Q: What does LAK on r2SCAN geometries give for a Ga atom (bonded to 5 O; 2.61 Å from the defect) at interstitial H (charge +1; as a hydroxyl; nearest metals Ga at 2.5 Å, Ga at 2.6 Å, Ga at 2.7 Å, In at 2.8 Å and Zn at 2.8 Å) in amorphous InGaZnO₄ cooled from the melt at 270 K/ps (remark: such values missed their lab check; a learned potential made the glass)?
A: The C_Q(⁷¹Ga) is -33.2 MHz.